First-principles data

According to r2SCAN, PtAu2MoO6 (C2) has a calculated band gap E_g of 0.46 eV.
According to r2SCAN+rVV10, CoMn2S3 (C2) has a density of 3.69 g/cm^3, an energy above the lowest-energy combination of other phases of 19 meV per atom and an atomization energy per atom of 4.41 eV/atom.
According to r2SCAN, Ti2Ga2N (P-3m1) has a density of 5.92 g/cm^3, an energy above the lowest-energy combination of other phases of 50 meV per atom, an atomization energy per atom of 5.00 eV/atom and an electronic DOS g(E_F) of 0.40 per eV per atom.
At the r2SCAN+rVV10 level, MgTi3Se6 (P-31m) (remark: the magnetic order is undecided) shows a maximum local magnetic moment of 0.58 μ_B, a saturation magnetization of 0.11 T, a magnitude of the spin polarisation of the Fermi-level density of states of 86 % and an energy change from FM to the most stable non-FM ordering of 1.3 meV per magnetic atom.
According to r2SCAN, AcRhO3 (Pm-3m) has a density of 9.70 g/cm^3, an energy above the lowest-energy combination of other phases of 110 meV per atom, an atomization energy per atom of 5.74 eV/atom and an electronic DOS g(E_F) of 0.30 per eV per atom.
At the r2SCAN level, LaGa3O3 (P1) shows a density of 6.62 g/cm^3, an energy above the lowest-energy combination of other phases of 61 meV per atom, an atomization energy per atom of 5.05 eV/atom and an electronic DOS g(E_F) of 0.07 per eV per atom.
At the r2SCAN level, the (11-20) surface plane of BeMoN2 (R3m) shows an E_surf of 2.99 J m-2.
At the r2SCAN+rVV10 level, C69N4 (R3) shows a density of 2.31 g/cm^3, an energy above the lowest-energy combination of other phases of 51 meV per atom and an atomization energy per atom of 7.50 eV/atom.
According to PBEsol, the (210) surface of HfSn (P213) has a vacuum work function of 4.18 eV.
At the r2SCAN level, Sr2YAlO5 (P21) shows a cell volume per atom of 14.9 Å^3/atom.
At the r2SCAN level, Cr2Sn (Fmmm) shows a calculated band gap E_g of 0.00 eV.
At the r2SCAN+rVV10 level, Au2S (Pn-3m) shows a density of 9.77 g/cm^3 and an atomization energy per atom of 3.60 eV/atom. Experimentally, Au2S (Pn-3m) has a density of 11 g/cm³ (cubic, 298 K).
At the r2SCAN level, the (10-13) surface plane of VRu3Ge2 (P-3m1) shows an E_surf of 1.46 J m-2.
According to r2SCAN, GaRuNbO6 (P-1) has a magnetic moment of 0.00 μ_B/atom.
According to r2SCAN, ScNb3B8 (P6/mmm) has a density of 6.09 g/cm^3, an energy above the lowest-energy combination of other phases of 4 meV per atom, an atomization energy per atom of 6.94 eV/atom and an electronic DOS g(E_F) of 0.25 per eV per atom.
At the PBEsol level, YTaVFe3 (R3m) shows a density of 9.57 g/cm^3, an energy above the lowest-energy combination of other phases of 125 meV per atom and an electronic DOS g(E_F) of 0.79 per eV per atom.
According to PBEsol, Hf3Fe2CuSn3 (P-62m) has a formation energy from the elements of -0.29 eV/atom.
According to r2SCAN, W2OsC (R-3m) has a shear modulus of 183 GPa and an E of 466 GPa.
According to r2SCAN+rVV10, AgGeSb2 (Pm) has a formation energy from the elements of 0.06 eV/atom.
According to r2SCAN, the (0001) surface plane of Ti5Mn2Pd3 (R-3m) has an E_surf of 1.65 J m-2.
According to r2SCAN, MgSi2C2O (R3m) has a density of 3.27 g/cm^3, an energy above the lowest-energy combination of other phases of 73 meV per atom and an atomization energy per atom of 5.97 eV/atom.
According to r2SCAN, Ba3Nb2Mo2O12 (I41/amd) has a calculated E_g^dir of 0.19 eV.
According to r2SCAN+U+rVV10, VSeF2 (P-1) (remark: the magnetic order is undecided) has a maximum local magnetic moment of 1.74 μ_B, a saturation magnetization of 0.00 T, a magnitude of the spin polarisation of the Fermi-level density of states of 0.00 % and an energy change from FM to the most stable non-FM ordering of -11 meV per magnetic atom.
At the r2SCAN+rVV10 level, WS4 (C2) shows a calculated E_g^dir of 1.61 eV.